Simulation summary

[ωB97X-D3(BJ)] gaseous Pt(O2CH)⁺, singlet, cation of: (formato)platinum: Pt Hirshfeld charge = 0.80 e, Hirshfeld charge on the formato ligand = 0.20 e